Relaxed structures from a DFT study of NH3 adsorbed on Al/Cu-terminated θ-CuAl2(101)

They can include metastable forms and reference structures, such as a clean host or a free molecule. Learned potentials proposed many of the starting structures, and made any amorphous part.

A slab (Al48Cu24H3N), relaxed in rev-vdW-DF2 with the first 30 atoms held:
76
Lattice="12.0884 0 0 -3.0221 11.6434 0 0 0 22.5" pbc="T T F"
Al 3.979 2.763 6
Al 10.023 2.763 6
Al 0.957 6.644 6
Al 7.001 6.644 6
Al -2.065 10.525 6
Al 3.979 10.525 6
Cu 0 1.254 6.348
Cu 6.044 1.254 6.348
Cu 3.022 5.135 6.348
Cu 9.066 5.135 6.348
Cu 0 9.016 6.348
Cu 6.044 9.016 6.348
Al 0.957 3.626 6.696
Al 7.001 3.626 6.696
Al 3.979 7.507 6.696
Al 10.023 7.507 6.696
Al 0.957 11.388 6.696
Al 7.001 11.388 6.696
Al 2.065 1.235 7.896
Al 8.11 1.235 7.896
Al -0.957 5.116 7.896
Al 5.088 5.116 7.896
Al 2.065 8.997 7.896
Al 8.11 8.997 7.896
Cu 3.022 3.607 8.244
Cu 9.066 3.607 8.244
Cu 0 7.488 8.244
Cu 6.044 7.488 8.244
Cu 3.022 11.369 8.244
Cu 9.066 11.369 8.244
Al 5.068 2.085 8.588
Al 11.12 2.072 8.607
Al 2.055 5.97 8.593
Al 8.09 5.964 8.59
Al -0.981 9.839 8.582
Al 5.075 9.846 8.591
Al 0.955 3.592 9.732
Al 0.969 11.32 9.726
Al 7.012 3.569 9.761
Al 3.997 7.447 9.768
Al 10.03 7.45 9.755
Al 7.015 11.326 9.762
Cu -0.023 5.934 10.131
Cu 3.015 9.8 10.148
Cu 9.053 9.804 10.147
Cu 9.067 2.047 10.154
Cu 3.002 2.062 10.17
Cu 6.032 5.92 10.15
Al 0.953 0.508 10.528
Al 7.052 0.472 10.499
Al 3.986 4.391 10.492
Al 10.033 4.38 10.503
Al 0.962 8.26 10.505
Al 7.011 8.252 10.511
Al 5.088 1.97 11.575
Al 1.997 5.887 11.645
Al -1.005 9.753 11.644
Al 11.134 2.025 11.686
Al 8.059 5.868 11.657
Al 5.055 9.76 11.655
Cu 3.048 0.408 11.972
Cu 9.116 0.438 12.043
Cu 0.013 4.325 12.015
Cu 6.046 4.294 12.05
Cu 3.045 8.187 12.035
Cu 9.087 8.181 12.036
Al 7.73 2.535 12.339
Al 1.802 2.697 12.319
Al -1.356 6.397 12.344
Al 4.681 6.387 12.348
Al 1.664 10.283 12.33
Al 7.722 10.282 12.342
H 3.64 3.669 13.866
N 2.77 3.155 14.096
H 3.042 2.321 14.632
H 2.197 3.762 14.695

A slab (Al48Cu24H3N), relaxed in rev-vdW-DF2 with the first 30 atoms held:
76
Lattice="12.0884 0 0 -3.0221 11.6434 0 0 0 22.5" pbc="T T F"
Al 3.979 2.763 6
Al 10.023 2.763 6
Al 0.957 6.644 6
Al 7.001 6.644 6
Al -2.065 10.525 6
Al 3.979 10.525 6
Cu 0 1.254 6.348
Cu 6.044 1.254 6.348
Cu 3.022 5.135 6.348
Cu 9.066 5.135 6.348
Cu 0 9.016 6.348
Cu 6.044 9.016 6.348
Al 0.957 3.626 6.696
Al 7.001 3.626 6.696
Al 3.979 7.507 6.696
Al 10.023 7.507 6.696
Al 0.957 11.388 6.696
Al 7.001 11.388 6.696
Al 2.065 1.235 7.896
Al 8.11 1.235 7.896
Al -0.957 5.116 7.896
Al 5.088 5.116 7.896
Al 2.065 8.997 7.896
Al 8.11 8.997 7.896
Cu 3.022 3.607 8.244
Cu 9.066 3.607 8.244
Cu 0 7.488 8.244
Cu 6.044 7.488 8.244
Cu 3.022 11.369 8.244
Cu 9.066 11.369 8.244
Al 5.066 2.082 8.591
Al 11.108 2.081 8.582
Al 2.041 5.96 8.586
Al 8.095 5.968 8.596
Al -0.968 9.847 8.588
Al 5.071 9.845 8.584
Al 0.96 3.566 9.741
Al 3.978 7.449 9.729
Al 6.999 3.566 9.753
Al 10.052 7.443 9.762
Al 0.967 11.329 9.755
Al 7.006 11.329 9.751
Cu 9.036 2.036 10.143
Cu 3.005 2.053 10.144
Cu 6.008 5.912 10.128
Cu 3.007 9.811 10.135
Cu 9.055 9.802 10.143
Cu 0.025 5.921 10.2
Al 0.979 0.48 10.496
Al 6.993 0.498 10.505
Al 9.998 4.368 10.483
Al 1.004 8.204 10.546
Al 7.01 8.256 10.492
Al 3.86 4.442 10.595
Al 11.066 1.945 11.635
Al 5.034 2.014 11.627
Al 8.028 5.881 11.648
Al -0.984 9.744 11.625
Al 5.058 9.771 11.63
Cu 3.048 0.42 12.026
Cu 9.067 0.422 12.032
Cu -0.062 4.234 11.99
Cu 6.038 4.312 12.025
Al 1.967 5.901 11.993
Cu 3.083 8.222 12.012
Cu 9.08 8.191 12.025
Al 1.645 2.505 12.318
Al 7.691 2.523 12.342
Al -1.427 6.348 12.324
Al 4.782 6.5 12.286
Al 1.665 10.271 12.341
Al 7.72 10.301 12.335
N 1.764 5.945 14.091
H 0.992 5.359 14.433
H 1.604 6.914 14.398
H 2.638 5.628 14.53

A slab (Al48Cu24H3N), relaxed in rev-vdW-DF2 with the first 30 atoms held:
76
Lattice="12.0884 0 0 -3.0221 11.6434 0 0 0 22.5" pbc="T T F"
Al 3.979 2.763 6
Al 10.023 2.763 6
Al 0.957 6.644 6
Al 7.001 6.644 6
Al -2.065 10.525 6
Al 3.979 10.525 6
Cu 0 1.254 6.348
Cu 6.044 1.254 6.348
Cu 3.022 5.135 6.348
Cu 9.066 5.135 6.348
Cu 0 9.016 6.348
Cu 6.044 9.016 6.348
Al 0.957 3.626 6.696
Al 7.001 3.626 6.696
Al 3.979 7.507 6.696
Al 10.023 7.507 6.696
Al 0.957 11.388 6.696
Al 7.001 11.388 6.696
Al 2.065 1.235 7.896
Al 8.11 1.235 7.896
Al -0.957 5.116 7.896
Al 5.088 5.116 7.896
Al 2.065 8.997 7.896
Al 8.11 8.997 7.896
Cu 3.022 3.607 8.244
Cu 9.066 3.607 8.244
Cu 0 7.488 8.244
Cu 6.044 7.488 8.244
Cu 3.022 11.369 8.244
Cu 9.066 11.369 8.244
Al 5.076 2.072 8.608
Al 11.112 2.085 8.589
Al 2.046 5.963 8.591
Al 8.1 5.97 8.593
Al -0.97 9.846 8.591
Al 5.063 9.839 8.582
Al 6.999 3.593 9.732
Al 7.013 11.319 9.725
Al 0.967 3.569 9.761
Al 3.986 7.45 9.754
Al 10.042 7.447 9.768
Al 0.971 11.325 9.762
Cu 6.021 5.934 10.13
Cu 3.009 9.804 10.147
Cu 9.059 9.8 10.148
Cu 3.022 2.047 10.154
Cu 9.046 2.062 10.17
Cu -0.013 5.92 10.151
Al 1.007 0.472 10.499
Al 6.997 0.507 10.528
Al 3.988 4.381 10.502
Al 10.03 4.39 10.493
Al 0.966 8.252 10.511
Al 7.006 8.259 10.505
Al 11.131 1.97 11.577
Al 8.04 5.886 11.646
Al 5.039 9.752 11.644
Al 5.089 2.025 11.686
Al 2.014 5.868 11.657
Al -0.989 9.76 11.654
Cu 3.072 0.438 12.043
Cu 9.092 0.406 11.971
Cu 0.001 4.294 12.05
Cu 6.056 4.325 12.014
Cu 3.043 8.181 12.036
Cu 9.089 8.186 12.035
Al 1.685 2.535 12.339
Al 7.84 2.693 12.317
Al -1.365 6.385 12.349
Al 4.688 6.397 12.344
Al 1.677 10.282 12.342
Al 7.708 10.282 12.33
H 9.664 3.668 13.88
N 8.799 3.141 14.101
H 9.078 2.304 14.629
H 8.216 3.735 14.704
